crystal; symmetry; system; functional; remark; result
In3AlSe6; Cm; P substituting for Se (site 2 of 6), 1 out of 18; r²SCAN+D3(BJ); -; ΔE_sub 2.30 eV
NiSn2; Pnma; (010) face, 8.0 Å thick layer; OFR2; -; E_vac − E_F 4.36 eV
Sc3Ru2Co; -; slab model of the (110) surface, around 9 Å thick, {110} surface in the parent cubic setting, substitutional Ni on the outermost Co sites; DFT-PBEsol; -; E_vac − E_F 4.05 eV
BaGeAs; P-6m2; (11-20) surface, 13.7 Å film; DFT-r2SCAN; -; "nearest-neighbor distance averaged over all atoms 2.768 Å; slab thickness between the outermost nuclei 12.55 Å; minimum distance between any two atoms 2.433 Å"
wurtz-stannite Cu2HgSiS4; -; In substituting for Hg, 1 out of 4; DFT-r2SCAN; -; "calculated max. energy gap near E_F 0.462 eV; calculated HOMO-LUMO energy gap ΔE_HL 0.000 eV"
Mg2NiAg; Fm-3m; (110) face, 6.7 Å thick layer; PET-OMat-S (machine-learned potential); -; surface energy per unit area 0.96 J m⁻²
Ba8ZnGa2; C2/m; -; r²SCAN+D4; -; average volume per atom 42.8 Å3/atom
Mg3Pd4In2; P-3m1; neutral Mg-on-In antisite defect, 36 atoms per supercell; DFT-HSE06; -; DOS near E_F (about ±0.4 eV) 0.310 states/eV per atom
LaHfP2; R-3m; neutral Hf vacancy, 28-atom cell; DFT-r2SCAN; -; DOS near E_F (about ±0.4 eV) 0.248 states/eV per atom
V2Mn3Al; P4/mmm; (101) face, 8.2 Å thick layer; r²SCAN+rVV10; doubtful: it includes the strain energy of another functional's geometry; surface energy per unit area 3.19 J m⁻²
CaCuAs; I4_1md; -; DFT-r2SCAN; -; average volume per atom 20.1 Å3/atom
VFe2Pt2; -; (001) film, about 8 Å thick ({110} on the underlying tetragonal axes); DFT-PBEsol; doubtful; "lattice constant a 3.730 Å; b 8.328 Å; nearest-neighbor distance averaged over all atoms 2.550 Å; vertical distance between the top and bottom atoms 7.357 Å"
V4Rh; C2/m; (001) face, 13.1 Å thick layer; rev-vdW-DF2; doubtful: it includes the strain energy of another functional's geometry; surface energy per unit area 3.09 J m⁻²
Ta4Ir5Zn; P4/mmm; (101) face, 11.4 Å thick layer; vdW-DF; doubtful: it includes the strain energy of another functional's geometry; surface energy per unit area 2.71 J m⁻²
Sc2Pt2Ga3Al; Cm; -; OFR2; -; calculated E_gap 0.00 eV
Hf3Ge; P1; -; DFT-r2SCAN; -; "lattice constant a 5.434 Å; b 8.200 Å; c-axis lattice parameter 8.200 Å"